{"formula": "InB4PSb4", "sg": "No. 82", "case": "neutral indium self-interstitial, 30-atom supercell, elemental reference states", "xc": "PET-MAD-S 1.6 (machine-learned potential)", "defect formation energy [eV]": 4.70}
{"formula": "Hf3CSb", "sg": "No. 63", "xc": "DFT (r2SCAN)", "a [angstrom]": 3.524, "lattice constant b [angstrom]": 11.49, "unit cell dimension c [angstrom]": 8.881, "calculated density [g/cm³]": 12.36, "average nearest-neighbour interatomic distance [angstrom]": 2.418, "closest atom–atom distance [angstrom]": 2.282}
{"formula": "HfTi4N5(110) surface", "sg": "No. 139", "case": "8.6 Å thick film", "xc": "DFT (r2SCAN)", "average DOS within approximately ±0.2 eV of the Fermi level [states/eV per atom]": 0.461}
{"formula": "Ni5Cu2", "sg": "No. 12", "xc": "DFT (r2SCAN)", "remark": "doubtful", "mean atomic volume [Å^3/atom]": 10.8}
{"formula": "SrRhZn", "case": "(100) film, about 9 Å thick (on the ordered crystal's own axes), with Cu for the outermost Rh", "xc": "HSE12s", "remark": "doubtful", "average DOS within approximately ±0.2 eV of the Fermi level [states/eV per atom]": 0.560}
{"formula": "Nb3Ta2N5", "sg": "Cm", "xc": "MACE-MPA-0 (machine-learned potential)", "mean atomic volume [Å^3/atom]": 10.9}
{"formula": "Ti3Nb13", "sg": "Amm2", "case": "Mo substituting for Ti (next to 12 Nb and 2 Ti), 1 in 6", "xc": "DFT (r2SCAN)", "substitution energy [eV]": -0.38}
{"formula": "V3Al", "sg": "Pm-3n", "case": "Be substituting for Al, 1 in 8", "xc": "PET-MAD-S 1.6 (machine-learned potential)", "substitution energy [eV]": 0.57}
{"formula": "SbBrCl3", "sg": "P1", "case": "neutral Br vacancy (site 1 of 2), 30-atom cell", "xc": "r2SCAN+D4", "total spin magnetic moment of the cell [μ_B]": 1, "maximum site-projected spin moment [μ_B]": 0.198}
{"formula": "ScNi2Au", "sg": "No. 123", "case": "neutral gold vacancy defect, 32-atom supercell, elemental reference states", "xc": "DFT (PBEsol)", "remark": "doubtful", "defect formation energy [eV]": 2.17}
{"formula": "monoclinic zinc molybdate", "case": "palladium atom occupying a zinc lattice site, site fraction 1/4", "xc": "DFT (r2SCAN)", "total spin magnetic moment of the cell [μ_B]": 2, "maximum site-projected spin moment [μ_B]": 1.245}
{"formula": "Pd8InGa2(001) surface", "sg": "No. 71", "case": "6.1 Å thick film", "xc": "r2SCAN+SOC", "work function Φ [eV]": 4.91}